formula & method & remark & rate constant k(25 °C) per path for descent of the step by hopping [s⁻¹] & rate constant k(100 °C) per path for descent of the step by hopping [s⁻¹] & rate constant k(250 °C) per path for descent of the step by hopping [s⁻¹] & rate constant k(400 °C) per path for descent of the step by hopping [s⁻¹] \\
\hline
Ir/Ir(111), single adatom at an A-type step with alternating Ir and Mn edge atoms & transition-state theory on r²SCAN+rVV10 with PBEsol's prefactor & this method missed its lab check on barriers; the adatom is metastable, as it's lower once it enters or rearranges the surface; the added element's arrangement is assumed & 1.3e-05 & 0.037 & 340 & 52000 \\
single Ag adatom at a close-packed step of Cu(100) & transition-state theory on r²SCAN+rVV10 & this method missed its lab check on barriers & 3.5 & 850 & 440000 & 1.4e+07 \\
individual Rh adatom at the Ru(0001) B-step with triangular microfacets & transition-state theory on r²SCAN+rVV10 with PBEsol's prefactor & this method missed its lab check on barriers; the program warned about an electronic state; the slab's magnetism may be an artefact & 9600 & 450000 & 3.5e+07 & 4e+08 \\
individual Ir adatom at the Rh(111) B-step with triangular microfacets & transition-state theory on RPBE with PBEsol's prefactor & the same calculation in r2SCAN+rVV10 missed its lab check on barriers; the adatom is metastable, as it's lower once it enters or rearranges the surface & 34000 & 1.2e+06 & 6.8e+07 & 6.4e+08 \\